Simulation summary

slab model of the monoclinic HfO2 (010) surface (P21/c, free-standing, 6 cation layers), adsorbate density 2 HCl/26 Å² on each face; r2SCAN+rVV10 (remark: not checked against measurements); ⟨d_bond⟩ in cation layer 1 from the surface (both faces averaged) 2.195 angstrom; ⟨d_bond⟩ in cation layer 2 from the surface (both faces averaged) 2.129 angstrom; ⟨d_bond⟩ in cation layer 3 from the surface (both faces averaged) 2.126 angstrom
a free-standing (10-10) film of 6 cation layers cut from wurtzite (P63mc) GaN, at +2% biaxial strain, bare; r2SCAN+rVV10 (remark: not checked against measurements); ⟨d_bond⟩ in cation layer 1 from the surface (both faces averaged) 1.900 angstrom; ⟨d_bond⟩ in cation layer 2 from the surface (both faces averaged) 1.956 angstrom; ⟨d_bond⟩ in cation layer 3 from the surface (both faces averaged) 1.967 angstrom
4-cation-layer unsupported (101) slab of anatase TiO2 (space group I41/amd), 2 by 1 cell, each surface having taken up 2 HF for every 39 Å²; r2SCAN+rVV10 (remark: not checked against measurements); ⟨d_bond⟩ in cation layer 1 from the surface (both faces averaged) 1.932 angstrom; ⟨d_bond⟩ in cation layer 2 from the surface (both faces averaged) 1.946 angstrom
slab model of the monoclinic ZrO2 (011) surface (P21/c, free-standing, 8 cation layers), uncapped, biaxial strain: +3%; r2SCAN+rVV10 (remark: not checked against measurements); ⟨d_bond⟩ in cation layer 1 from the surface (both faces averaged) 2.072 angstrom; ⟨d_bond⟩ in cation layer 2 from the surface (both faces averaged) 2.146 angstrom; ⟨d_bond⟩ in cation layer 3 from the surface (both faces averaged) 2.145 angstrom; ⟨d_bond⟩ in cation layer 4 from the surface (both faces averaged) 2.156 angstrom
5-cation-layer free-standing (11-20) slab of hexagonal wurtzite ZnO (P63mc), bare surfaces; r2SCAN+rVV10 (remark: not checked against measurements); ⟨d_bond⟩ in cation layer 1 from the surface (both faces averaged) 1.890 angstrom; ⟨d_bond⟩ in cation layer 2 from the surface (both faces averaged) 1.967 angstrom; ⟨d_bond⟩ in cation layer 3 from the surface (both faces averaged) 1.975 angstrom
6-cation-layer free-standing (0001) slab of hexagonal wurtzite AlN (P63mc), 2×2 supercell, 4 F⁻ adsorbed on the positive surface and as many H⁺ on the negative surface per 33 Å² cell; r2SCAN+rVV10 (remark: not checked against measurements); mean nearest-neighbor cation–anion distance in cation layer 1 from the polarization's positive face 1.962 angstrom; mean nearest-neighbor cation–anion distance in cation layer 2 from the polarization's positive face 1.894 angstrom; mean nearest-neighbor cation–anion distance in cation layer 3 from the polarization's positive face 1.893 angstrom; mean nearest-neighbor cation–anion distance in cation layer 4 from the polarization's positive face 1.893 angstrom; mean nearest-neighbor cation–anion distance in cation layer 5 from the polarization's positive face 1.894 angstrom; mean nearest-neighbor cation–anion distance in cation layer 6 from the polarization's positive face 1.881 angstrom
a free-standing (101) film of 12 cation layers cut from monoclinic (P21/c) Hf0.5Zr0.5O2, Hf and Zr in alternate planes, bare; r2SCAN+rVV10 (remark: not checked against measurements); ⟨d_bond⟩ in cation layer 1 from the surface (both faces averaged) 2.027 angstrom; ⟨d_bond⟩ in cation layer 2 from the surface (both faces averaged) 2.113 angstrom; ⟨d_bond⟩ in cation layer 3 from the surface (both faces averaged) 2.132 angstrom; ⟨d_bond⟩ in cation layer 4 from the surface (both faces averaged) 2.133 angstrom; ⟨d_bond⟩ in cation layer 5 from the surface (both faces averaged) 2.133 angstrom; ⟨d_bond⟩ in cation layer 6 from the surface (both faces averaged) 2.133 angstrom
freestanding (01-12)-oriented α-Ga2O3 (corundum structure, R-3c) film 6 cation layers thick, indices in the a, b, c = 5.0, 5.0, 13.4 Å setting, adsorbate-free; r2SCAN+rVV10 (remark: not checked against measurements); ⟨d_bond⟩ in cation layer 1 from the surface (both faces averaged) 1.940 angstrom; ⟨d_bond⟩ in cation layer 2 from the surface (both faces averaged) 1.996 angstrom; ⟨d_bond⟩ in cation layer 3 from the surface (both faces averaged) 1.977 angstrom